Simulation summary

Formula & Symmetry & Method & Result \\
\hline
monoclinic NaLa2AgSe4 & P2/m & r2SCAN+rVV10 & mean Bader basin volume V_Bader of Na 9.3 Å^3; mean Bader basin volume V_Bader of Ag 21.4 Å^3; mean Bader basin volume V_Bader of La 21.8 Å^3; mean Bader basin volume V_Bader of Se 34.8 Å^3 \\
tetragonal Ni14GaP & P4/mmm & r2SCAN meta-GGA & distance between nearest nickel atoms 2.44 Å; d_NN(Ni–P) 2.45 Å; d_NN(Ni–Ga) 2.48 Å \\
rhombohedral Cs2MgCdBr6 & R-3m & r2SCAN+rVV10 & EFG tensor eigenvalue V_zz for Cd -0.59 ×10²¹ V/m²; EFG asymmetry parameter η at the Cd site 0.00 \\
tetragonal Y4RuAu3 & P4/mmm & r2SCAN meta-GGA & lightness (L*) 76; redness (a*) -6; b* coordinate in CIELAB colour space 17; chroma C* 18 \\
monoclinic BaPb2Sn3Se6 & C2/m & r2SCAN+rVV10 & average QTAIM charge of Ba 1.41 e; average QTAIM charge of Pb 0.91 e; average QTAIM charge of Sn 0.94 e; average QTAIM charge of Se -1.01 e \\
rhombohedral SrCo6Ga12 & R-3m & r2SCAN meta-GGA & mean Bader basin volume V_Bader of Sr 19.4 Å^3; mean Bader basin volume V_Bader of Co 14.1 Å^3; mean Bader basin volume V_Bader of Ga 15.4 Å^3 \\
monoclinic CoAsTe & P2_1/c & r2SCAN meta-GGA & ΔH_f -0.22 eV atom⁻¹ \\
alpha-Mn-type Mo5Re24 & - & r2SCAN meta-GGA & imaginary part of the interband dielectric function at 0.5 eV 107; imaginary part of the interband dielectric function at 0.75 eV 74; imaginary part of the interband dielectric function at 1 eV 72; imaginary part of the interband dielectric function at 1.25 eV 55; imaginary part of the interband dielectric function at 1.5 eV 42; imaginary part of the interband dielectric function at 2 eV 37 \\